Simulation summary

Hf3Ni6Zn2Ga (Immm) by MACE-MPA-0 (machine-learned potential) → bulk modulus K 148 GPa